Within DFT-r2SCAN, K4BaH6 (Cmcm) is found to have an electron effective mass of 0.68 mₑ.
Within DFT-r2SCAN, ZnPdZr6 (I4/mmm) is found to have a mean Bader effective charge Q_B of Zr of 0.43 e, a mean Bader effective charge Q_B of Pd of -1.58 e and a mean Bader effective charge Q_B of Zn of -0.97 e.